Simulation summary

Within PBEsol on HSE06 geometries, Nb_Hf–Si_Hf in m-hafnium(IV) oxide (charge 0, spin 1/2, about C1 symmetry, nucleus: Nb with 7 O at 2.01 to 2.27 Å, part of the defect and with the most spin) (remark: not checked against measurements; the sign means little, as η is near 1) is found to have a quadrupole coupling eQVzz/h of ⁹³Nb of -64.8 MHz.